First-principles data

Q: What does DFT-LDA give for indium scandium oxide (InScO2) [No. 166]?
A: The lowest optical phonon frequency at Γ (imaginary shown as negative) is 95.44 cm-1.

Q: What does GW (G₀W₀@HSE06) give for Sn3SeS5 [No. 156] ((0001) biaxial strain, ε = -0.75%)?
A: The theoretical energy band gap is 1.89 eV.